First-principles data

formula & functional & remark & result \\
\hline
CH3C(C)CH3/Ru(0001) adsorption system & rev-vdW-DF2 & this method missed its lab check & formation energy relative to CH4(g) and H2(g) 2.18 eV \\
W(C6H6)/W(110) adsorption system & optB88-vdW//rev-vdW-DF2 & the same calculation in rev-vdW-DF2 missed its lab check & ΔE_f (vs. W(s), CH4(g), H2(g)) 5.56 eV \\